First-principles data

Y2SeS2 in C2/m, No. 12 by r2SCAN+D3(BJ) (remark: doubtful: it includes the strain energy of another functional's geometry) -> energy of mixing from Y2Se3 and Y2S3 in the C2/m structure -2.524 meV/atom